First-principles data

Within PET-OMat-S+D3(BJ) (machine-learned potential), ordered WSe0.25S1.75 (Cm) (-3.6% biaxial strain in the (100) plane) is found to have a volume of 17.0 Å³ per atom.

Within PBEsol, ordered AlTa0.5Nb0.5O4 (Cm) is found to have a volume of 11.8 Å³ per atom.

CoAg3Cu2Sn6 (P-3m1) was studied in PET-OMat-S (machine-learned potential), where its volume equals 21.2 Å³ per atom.

Within PBEsol, GaAl4As3Sb2 (R3m) is found to have a volume of 25.4 Å³ per atom.